Computed values

Q: What does r2SCAN give for C3Ca3Se (space group Cmmm, No. 65)?
A: The electrons per atom (filled shells, C 2p) is 3.6, the electrons per atom (filled shells, Se 4p) is 5.4 and the band centre from the valence band top (filled shells, Se 4p) is -2.99 eV.

Q: What does r2SCAN give for Sc6BBi2 (space group Fm-3m)?
A: The electrons per atom (filled shells, Bi 6p) is 3.9 and the band centre from the Fermi level (filled shells, Bi 6p) is -3.50 eV.

Task: estimate the r2SCAN+rVV10 result for As3Ba5H (space group P63/mcm, No. 193).
Answer: electrons per atom (filled shells, H 1s) 1.6 and band centre from the valence band top (filled shells, H 1s) -3.37 eV

Q: What does r2SCAN give for Ga4In5 (space group C2/m, No. 12)?
A: The electrons per atom (filled shells, Ga 4p) is 2.0 and the band centre from the Fermi level (filled shells, Ga 4p) is -3.60 eV.

Q: What does r2SCAN give for Ni2PtSc4Zn (space group R-3m, No. 166)?
A: The electrons per atom (filled shells, Sc 3d) is 2.0, the band centre from the Fermi level (filled shells, Sc 3d) is -2.26 eV, the electrons per atom (filled shells, Ni 3d) is 8.9, the band centre from the Fermi level (filled shells, Ni 3d) is -2.07 eV, the electrons per atom (filled shells, Pt 5d) is 9.0 and the band centre from the Fermi level (filled shells, Pt 5d) is -4.20 eV.

Q: What does r2SCAN give for AgNi4Sc5 (space group P4/mmm, No. 123)?
A: The electrons per atom (filled shells, Sc 3d) is 1.9, the band centre from the Fermi level (filled shells, Sc 3d) is -2.12 eV, the electrons per atom (filled shells, Ni 3d) is 8.9, the band centre from the Fermi level (filled shells, Ni 3d) is -2.14 eV, the electrons per atom (filled shells, Ag 4d) is 9.7 and the band centre from the Fermi level (filled shells, Ag 4d) is -5.39 eV.

Q: What does r2SCAN give for As3H2NaO9 (space group P-1, No. 2)?
A: The electrons per atom (filled shells, O 2p) is 4.9 and the band centre from the valence band top (filled shells, O 2p) is -2.41 eV.

Q: What does r2SCAN give for Ga2Pd9Sc (space group P4/mmm, No. 123)?
A: The electrons per atom (filled shells, Ga 4p) is 1.9 and the band centre from the Fermi level (filled shells, Ga 4p) is -3.83 eV.

Q: What does r2SCAN+U give for Ba6Co6FO16 (space group Cm, No. 8)?
A: The electrons per atom (filled shells, Ba 5p) is 5.9, the band centre from the valence band top (filled shells, Ba 5p) is -11.18 eV, the electrons per atom (filled shells, Co 3d) is 6.9, the band centre from the valence band top (filled shells, Co 3d) is -4.04 eV, the electrons per atom (filled shells, O 2p) is 5.1 and the band centre from the valence band top (filled shells, O 2p) is -2.81 eV.

Task: estimate the r2SCAN+rVV10 result for C6H8ClN3O5 (space group P-1).
Answer: electrons per atom (filled shells, N 2p) 3.2, band centre from the valence band top (filled shells, N 2p) -5.82 eV, electrons per atom (filled shells, Cl 3p) 1.4 and band centre from the valence band top (filled shells, Cl 3p) -7.61 eV

Task: estimate the r2SCAN result for La2Ni3Si2 (space group C2/m).
Answer: electrons per atom (filled shells, Si 3p) 3.0 and band centre from the Fermi level (filled shells, Si 3p) -3.29 eV

Q: What does r2SCAN give for Nb2ScSi2 (space group P4/mbm, No. 127)?
A: The electrons per atom (filled shells, Sc 3d) is 1.9, the band centre from the Fermi level (filled shells, Sc 3d) is -1.62 eV, the electrons per atom (filled shells, Nb 4d) is 4.5, the band centre from the Fermi level (filled shells, Nb 4d) is -2.10 eV, the electrons per atom (filled shells, Si 3p) is 2.8 and the band centre from the Fermi level (filled shells, Si 3p) is -3.43 eV.

Q: What does r2SCAN give for Ag2InGaO4 (space group P-3m1)?
A: The electrons per atom (filled shells, Ga 4s) is 0.6, the band centre from the valence band top (filled shells, Ga 4s) is -6.34 eV, the electrons per atom (filled shells, Ga 4p) is 0.8, the band centre from the valence band top (filled shells, Ga 4p) is -4.25 eV, the electrons per atom (filled shells, O 2p) is 5.0 and the band centre from the valence band top (filled shells, O 2p) is -3.35 eV.

Task: estimate the r2SCAN result for ordered Cs0.5Rb0.5GaH4 (space group R-3m, No. 166).
Answer: electrons per atom (filled shells, Ga 4p) 2.2, band centre from the valence band top (filled shells, Ga 4p) -0.55 eV, electrons per atom (filled shells, H 1s) 1.2 and band centre from the valence band top (filled shells, H 1s) -1.30 eV

Q: What does r2SCAN give for AgGaIn4 (space group I4/mcm, No. 140)?
A: The electrons per atom (filled shells, Ag 4d) is 9.8, the band centre from the Fermi level (filled shells, Ag 4d) is -5.30 eV, the electrons per atom (filled shells, In 5s) is 1.3, the band centre from the Fermi level (filled shells, In 5s) is -4.85 eV, the electrons per atom (filled shells, In 5p) is 1.8 and the band centre from the Fermi level (filled shells, In 5p) is -3.60 eV.

Task: estimate the r2SCAN+rVV10 result for C12H5Cl2N5O7 (space group P-1, No. 2).
Answer: electrons per atom (filled shells, C 2p) 2.6, band centre from the valence band top (filled shells, C 2p) -5.00 eV, electrons per atom (filled shells, H 1s) 0.6, band centre from the valence band top (filled shells, H 1s) -5.73 eV, electrons per atom (filled shells, O 2p) 4.3 and band centre from the valence band top (filled shells, O 2p) -3.39 eV